Calculated properties

According to HSE06, Rb3K3TeS2Se3 (R3) (+0.75% uniaxial strain along [1-100]) (remark: without LO-TO splitting) has a highest zone-center phonon of 373 cm⁻¹.